When Sc on C's site in 4H-SiC (P63mc) (4H polytype, hexagonal (h) C site, charge +1, Sc relaxed off the site, like an interstitial beside a vacancy, no free-carrier scattering, averaged over directions) is calculated with HSE06 (partly with r2SCAN force constants) + T-matrix and Boltzmann transport (remark: the same calculation in r2SCAN missed its lab check on dopants that give free carriers; the defect's scattering is probably a little low; from a small supercell, whose images affect the defect strongly), the concentration of defects at which the phonon thermal conductivity at 300 K falls by 10% is 3e+18 per cm³ and the concentration of defects at which the phonon thermal conductivity at 300 K falls by 50% is 4.9e+19 per cm³. When Ni_Ga in zinc blende gallium monoarsenide (q = -1, 2 unpaired spins, without phonon-carrier scattering) is calculated with PBEsol (partly with r2SCAN force constants) + T-matrix and Boltzmann transport (remark: the same calculation in r2SCAN missed its lab check on dopants that give free carriers; the defect's scattering is probably a little low; leaves out scattering by the defect's spin or reorientation; from a small supercell, whose images affect the defect strongly; sensitive to a small gap between the defect's levels), the concentration of defects at which the phonon thermal conductivity at 300 K falls by 10% is 3.5e+18 per cm³ and the concentration of defects at which the phonon thermal conductivity at 300 K falls by 50% is 9.3e+19 per cm³. When interstitial C in diamond-cubic Ge (Fd-3m) (charge +1, 1 unpaired electron, no free-carrier scattering) is calculated with HSE06 (partly with r2SCAN force constants) + T-matrix and Boltzmann transport (remark: the same calculation in r2SCAN missed its lab check on dopants that give free carriers; leaves out scattering by the defect's spin or reorientation; rough, as its electronic state depends on the k-points), the concentration of defects at which the phonon thermal conductivity at 300 K falls by 10% is 8e+18 per cm³ and the concentration of defects at which the phonon thermal conductivity at 300 K falls by 50% is 1.5e+20 per cm³. We ran r2SCAN + T-matrix and Boltzmann transport on B_In in IGZO (R3m, #160) (mean over crystal directions, ordered approximant, uncharged defect, boron relaxed out of the substitutional site, much like a close vacancy–interstitial pair) (remark: this method missed its lab check; the real, disordered material conducts heat much less well) and found that its concentration of defects at which the phonon thermal conductivity at 300 K falls by 10% is 2e+19 per cm³ and its concentration of defects at which the phonon thermal conductivity at 300 K falls by 50% is 3.2e+20 per cm³. We ran r2SCAN + T-matrix and Boltzmann transport on Co on Al's site in alpha-Al2O3 (R-3c) (neutral, averaged over directions) (remark: this method missed its lab check) and found that its concentration of defects at which the phonon thermal conductivity at 300 K falls by 10% is 1.5e+20 per cm³. When H_i in diamond cubic elemental silicon (q = +1, without phonon-carrier scattering) is calculated with PBEsol (partly with r2SCAN force constants) + T-matrix and Boltzmann transport (remark: the same calculation in r2SCAN missed its lab check on dopants that give free carriers; rough, as an atom is too loosely held to be harmonic; rough, as it relaxed to another structure than r2SCAN's; that move may be an artifact of one k-point; rough, as its distortion may be an artifact of one k-point), the concentration of defects at which the phonon thermal conductivity at 300 K falls by 10% is 1.6e+19 per cm³ and the concentration of defects at which the phonon thermal conductivity at 300 K falls by 50% is 4e+20 per cm³. We ran HSE06 (partly with r2SCAN force constants) + T-matrix and Boltzmann transport on Ca_Hf in monoclinic hafnium(IV) oxide (defects of charge -2, no scattering by free electrons or holes, mean over crystal directions) (remark: the same calculation in r2SCAN missed its lab check on dopants that give free carriers; the defect's scattering is probably a little low; the host's anharmonic force constants fit less well than usual) and found that its concentration of defects at which the phonon thermal conductivity at 300 K falls by 10% is 8.4e+19 per cm³. When C on B's site in BN (F-43m) (charge +1, no free-carrier scattering) is calculated with r2SCAN + T-matrix and Boltzmann transport (remark: this method missed its lab check on dopants that give free carriers; the defect's scattering is probably a little low), the concentration of defects at which the phonon thermal conductivity at 300 K falls by 10% is 1.9e+20 per cm³. We ran r2SCAN + T-matrix and Boltzmann transport on Mo_Ga in α-gallium sesquioxide (defects of charge +3, no scattering by free electrons or holes, mean over crystal directions) (remark: this method missed its lab check on dopants that give free carriers; the defect's scattering is probably a little low; the change in the bonds probably reaches beyond the atoms calculated) and found that its concentration of defects at which the phonon thermal conductivity at 300 K falls by 10% is 4.6e+19 per cm³ and its concentration of defects at which the phonon thermal conductivity at 300 K falls by 50% is 7.9e+20 per cm³. We ran r2SCAN + T-matrix and Boltzmann transport on B_i in zinc blende indium monophosphide (F-43m, #216) (q = +1, without phonon-carrier scattering) (remark: this method missed its lab check on dopants that give free carriers; the defect's scattering is probably a little low) and found that its concentration of defects at which the phonon thermal conductivity at 300 K falls by 10% is 7.6e+17 per cm³ and its concentration of defects at which the phonon thermal conductivity at 300 K falls by 50% is 2e+19 per cm³. We ran r2SCAN + T-matrix and Boltzmann transport on a substitutional bismuth impurity at the aluminum site in wurtzite AlN (P6₃mc, #186) (q = +2, w/o free-carrier scattering, directional avg.) (remark: this method missed its lab check on dopants that give free carriers; the defect's scattering is probably a little low) and found that its concentration of defects at which the phonon thermal conductivity at 300 K falls by 10% is 1.2e+18 per cm³ and its concentration of defects at which the phonon thermal conductivity at 300 K falls by 50% is 3.3e+19 per cm³. When Si on B's site in zinc-blende BP (F-43m) (charge +1, no free-carrier scattering) is calculated with HSE06 (partly with r2SCAN force constants) + T-matrix and Boltzmann transport (remark: the same calculation in r2SCAN missed its lab check on dopants that give free carriers), the concentration of defects at which the phonon thermal conductivity at 300 K falls by 10% is 7.4e+18 per cm³ and the concentration of defects at which the phonon thermal conductivity at 300 K falls by 50% is 1.7e+20 per cm³. When Pt_Mg in periclase (magnesium monoxide) (q = +2, without phonon-carrier scattering) is calculated with PBEsol (partly with r2SCAN force constants) + T-matrix and Boltzmann transport (remark: the same calculation in r2SCAN missed its lab check on dopants that give free carriers; the defect's scattering is probably a little low), the concentration of defects at which the phonon thermal conductivity at 300 K falls by 10% is 1.6e+19 per cm³ and the concentration of defects at which the phonon thermal conductivity at 300 K falls by 50% is 2.2e+20 per cm³. We ran PBEsol (partly with r2SCAN force constants) + T-matrix and Boltzmann transport on interstitial O in C (Fd-3m) (neutral) (remark: the same calculation in r2SCAN missed its lab check; from a small supercell, whose images affect the defect strongly) and found that its concentration of defects at which the phonon thermal conductivity at 300 K falls by 10% is 4.7e+18 per cm³ and its concentration of defects at which the phonon thermal conductivity at 300 K falls by 50% is 6.7e+19 per cm³. We ran PBEsol (partly with r2SCAN force constants) + T-matrix and Boltzmann transport on Se_Ge in zinc blende GeSi (ordered structure, charge state +1, 1 unpaired electron, free-carrier scattering neglected) (remark: the same calculation in r2SCAN missed its lab check on dopants that give free carriers; leaves out scattering by the defect's spin or reorientation; from a small supercell, whose images affect the defect strongly; the real, disordered material conducts heat much less well) and found that its concentration of defects at which the phonon thermal conductivity at 300 K falls by 10% is 3.8e+18 per cm³ and its concentration of defects at which the phonon thermal conductivity at 300 K falls by 50% is 6.7e+19 per cm³. When Mg on Al's site in zinc-blende AlAs (F-43m) (charge -1, no free-carrier scattering) is calculated with r2SCAN + T-matrix and Boltzmann transport (remark: this method missed its lab check on dopants that give free carriers; the defect's scattering is probably a little low), the concentration of defects at which the phonon thermal conductivity at 300 K falls by 10% is 8.7e+18 per cm³ and the concentration of defects at which the phonon thermal conductivity at 300 K falls by 50% is 1.3e+20 per cm³. When Cu_i in wurtzite zinc monoxide (P63mc, #186) (defects of charge +1, no scattering by free electrons or holes, mean over crystal directions) is calculated with PBEsol (partly with r2SCAN force constants) + T-matrix and Boltzmann transport (remark: the same calculation in r2SCAN missed its lab check on dopants that give free carriers; the defect's scattering is probably a little low), the concentration of defects at which the phonon thermal conductivity at 300 K falls by 10% is 7.9e+18 per cm³ and the concentration of defects at which the phonon thermal conductivity at 300 K falls by 50% is 1.5e+20 per cm³. When Na_Ga in zinc blende gallium monophosphide (q = -2, without phonon-carrier scattering) is calculated with HSE06 (partly with r2SCAN force constants) + T-matrix and Boltzmann transport (remark: the same calculation in r2SCAN missed its lab check on dopants that give free carriers; the defect's scattering is probably a little low), the concentration of defects at which the phonon thermal conductivity at 300 K falls by 10% is 1e+18 per cm³ and the concentration of defects at which the phonon thermal conductivity at 300 K falls by 50% is 2.4e+19 per cm³. We ran r2SCAN + T-matrix and Boltzmann transport on Sb_B in zinc blende boron monoarsenide (neutral charge state) (remark: this method missed its lab check; rough, as its electronic state depends on the k-points; rough, as an atom is too loosely held to be harmonic) and found that its concentration of defects at which the phonon thermal conductivity at 300 K falls by 10% is 4e+17 per cm³ and its concentration of defects at which the phonon thermal conductivity at 300 K falls by 50% is 4e+18 per cm³. When a vacancy on O's site in monoclinic ZrO2 (P21/c) (fourfold O site, charge +2, no free-carrier scattering, averaged over directions) is calculated with r2SCAN + T-matrix and Boltzmann transport (remark: this method missed its lab check on dopants that give free carriers; the defect's scattering is probably a little low; the host's anharmonic force constants fit less well than usual; a lower structure may have been missed; this charge state may not be the stable one), the concentration of defects at which the phonon thermal conductivity at 300 K falls by 10% is 5.2e+19 per cm³ and the concentration of defects at which the phonon thermal conductivity at 300 K falls by 50% is 8.8e+20 per cm³. When the O vacancy in wurtzite beryllium monoxide (P63mc, #186) (defects of charge +2, no scattering by free electrons or holes, mean over crystal directions) is calculated with r2SCAN + T-matrix and Boltzmann transport (remark: this method missed its lab check on dopants that give free carriers; the defect's scattering is probably a little low; a lower structure may have been missed; this charge state may not be the stable one), the concentration of defects at which the phonon thermal conductivity at 300 K falls by 10% is 6.3e+18 per cm³ and the concentration of defects at which the phonon thermal conductivity at 300 K falls by 50% is 7.5e+19 per cm³. When Cr_In in c-diindium trioxide (C2-symmetric In site, charge +1, 2 unpaired electrons, no free-carrier scattering) is calculated with PBEsol (partly with r2SCAN force constants) + T-matrix and Boltzmann transport (remark: the same calculation in r2SCAN missed its lab check on dopants that give free carriers; the defect's scattering is probably a little low; leaves out scattering by the defect's spin or reorientation), the concentration of defects at which the phonon thermal conductivity at 300 K falls by 10% is 1.6e+20 per cm³.